## rhombohedral CdCr3Mn4O12 [R-3]
PBE+U results
largest spin moment on one atom: 3.920 μB

## trigonal CdMnS2 [P3m1]
DFT (LDA) results
remark: not the ground state
largest spin moment on one atom: 4.670 μB